Ta₂Nb (space group Cmme) by DFT-r2SCAN => volume 18.0 Å³/atom
Y₂CBi (space group P6₃/mmc) by DFT-r2SCAN => formation energy -0.73 eV/atom